rev-vdW-DF2 gives the (11$\bar{2}$0) facet of SnHgS$_{2}$ (#164) (3.6 Å thick layer) a CBM depth below vacuum of 3.97 eV.

rVV10 gives a nanosheet of HfTiS$_{4}$ (#12) (4 monolayers) (remark: doubtful: the cells may differ in a second way, such as a distortion that only some of them made, so their differences needn't come from the stated change) a CBM depth below vacuum of 5.87 eV.

r2SCAN predicts that the (010) facet of ScCuSnSe$_{2}$Te (#63) (13.4 Å thick layer) has a CBM depth below vacuum of 3.94 eV.

rVV10 gives a nanosheet of CoTeI (#12) (3 monolayers) a CBM depth below vacuum of 4.59 eV.

r2SCAN+D3(BJ) predicts that a sulfur dopant on a bromine site in a sheet of RhTeBr (1 out of 12) (remark: doubtful) has a CBM depth below vacuum of 5.06 eV.

TASK gives the (100) facet of SrAl$_{2}$Te$_{4}$ (#125) (12.3 Å thick layer) a CBM depth below vacuum of 2.75 eV.

HISS gives the (100) facet of Ga$_{2}$AlNP$_{2}$ (#119) (5.5 Å thick layer) a CBM depth below vacuum of 4.46 eV.

MS-PBEl predicts that a nanosheet of Sn$_{2}$HfF$_{8}$ (#12) (2 monolayers) has a CBM depth below vacuum of 1.88 eV.

r2SCAN+D4 predicts that a nanosheet of MgCd$_{2}$Cl$_{6}$ (#12) (2 monolayers) has a CBM depth below vacuum of 3.65 eV.

HSE06 predicts that the (0001) facet of Sr$_{3}$Bi$_{2}$ (tristrontium dibismuthide) (#167) (10.8 Å thick layer) has a CBM depth below vacuum of 1.80 eV.

HSE12s gives the (101) facet of Ag$_{2}$HgI$_{4}$ (silver mercury iodide) (#121) (11.3 Å thick layer) a CBM depth below vacuum of 3.96 eV.

MS-PBEl predicts that a sheet of Sb2Te5 (C2/m) (1 layer) has a CBM depth below vacuum of 4.24 eV.

r2SCAN gives the (100) surface of CuAsTe3 (Cmc21) (8.5 Å film) a CBM depth below vacuum of 4.33 eV.

PBEsol gives a (100)-oriented surface of orthorhombic CaPtH4 (Immm) (t_film = 9.6 Å) a CBM depth below vacuum of 3.69 eV.

HSE06 gives the (100) facet of Cd$_{5}$HgTe$_{6}$ (#5) (20.7 Å thick layer) a CBM depth below vacuum of 4.05 eV.

HSE06 gives the (11$\bar{2}$0) facet of Ga$_{3}$AlPSb$_{3}$ (#156) (4.2 Å thick layer) a CBM depth below vacuum of 3.55 eV.

LDA gives the (010) facet of Sc$_{2}$Se$_{3}$ (scandium(III) selenide) (#11) (9.5 Å thick layer) a CBM depth below vacuum of 4.66 eV.

r2SCAN+D4 gives a nanosheet of USb$_{2}$O$_{6}$ (#12) (2 monolayers) a CBM depth below vacuum of 4.32 eV.

r2SCAN+D3(BJ) predicts that the (010) facet of MgZn$_{3}$S$_{4}$ (#8) (5.8 Å thick layer) has a CBM depth below vacuum of 3.10 eV.

r2SCAN+D3(BJ)-ATM predicts that the (010) facet of Li$_{3}$TaO$_{4}$ (lithium orthotantalate) (#12) (7.6 Å thick layer) has a CBM depth below vacuum of 4.79 eV.

HISS predicts that the (001) facet of Ba$_{2}$MgO$_{3}$ (#15) (18.7 Å thick layer) has a CBM depth below vacuum of 1.01 eV.

r2SCAN gives the (110) facet of PbHfO$_{3}$ (lead hafnate) (#12) (7.5 Å thick layer) a CBM depth below vacuum of 2.16 eV.

HSE06 predicts that the (100) facet of NaAlSe$_{2}$ (#140) (3.8 Å thick layer) has a CBM depth below vacuum of 2.83 eV.

r2SCAN+D3(BJ)-ATM predicts that the (010) facet of MgHg$_{2}$SSe$_{2}$ (#36) (3.6 Å thick layer) has a CBM depth below vacuum of 3.91 eV.